Simulation summary

Q: What does r²SCAN+rVV10 give for MgSbO2Cl [P21/m]?
A: The E_form is -2.03 eV/atom.

Q: What does r2SCAN meta-GGA give for a V_{O}⁰ center in BaZnO2 [P3_121, No. 152]?
A: The net moment change per monovacancy (ΔM_vac) is 0.00 μB.

Task: estimate the DFT (PBEsol) result for a Sr3CuZr4(AsO4)8(111) slab [P1, No. 1] (remark: perhaps lowered by a distortion).
Answer: surface formation energy 0.48 J/m²

Task: estimate the r2SCAN meta-GGA result for AgPbSbS3 [P21/c].
Answer: magnetic moment 0.00 μB/atom

Q: What does r2SCAN meta-GGA give for LaPtI [P-3m1, No. 164] (spin-restricted)?
A: The E_form is -1.49 eV/atom.

Task: estimate the evGW0 result for MgHgSn2P4 [I-4].
Answer: calculated E_gap 1.38 eV

Task: estimate the B3LYP result for TlY4In3(AsO4)8 [I-42m].
Answer: calculated E_g^SOC 4.02 eV, mass per unit volume 5.33 g/cm^3 and energy above the convex hull of competing phases 47 meV atom⁻¹

Task: estimate the r2SCAN meta-GGA result for Y16CrSe15S16 [Cm].
Answer: mass per unit volume 4.66 g/cm^3, energy above the convex hull of competing phases 36 meV atom⁻¹, cohesive energy per atom 5.18 eV/atom and DOS(E_F) 0.04 per eV per atom

When GeTe (R3m) is measured, the density is 6.17 g/cm³ (single crystal, 298 K).
Q: What does vdW-DF3-opt2 give for α-GeTe [R3m, No. 160]?
A: The mass per unit volume is 6.07 g/cm^3 and the energy above the convex hull of competing phases is -52 meV atom⁻¹.

Q: What does DD-r²SCANH with spin-orbit coupling give for Ag2InGaO4 [C2/m, No. 12]?
A: The difference between the lowest direct and fundamental band gaps (E_dir − E_g) in DD-r2SCANH is 0.46 eV.

Q: What does G₀W₀@r²SCAN give for BiInTe [Pnma, No. 62] (start: r²SCAN)?
A: The lowest direct E_g^QP (G0W0 from r2SCAN) is 1.04 eV and the lowest direct bandgap relative to the fundamental bandgap (one-shot GW from r2SCAN) is 0.00 eV.

Task: estimate the r2SCAN meta-GGA result for K2Cd3GeP4 [Cm, No. 8].
Answer: mass per unit volume 4.04 g/cm^3, energy above the convex hull of competing phases 41 meV atom⁻¹, cohesive energy per atom 2.56 eV/atom and DOS(E_F) 0.11 per eV per atom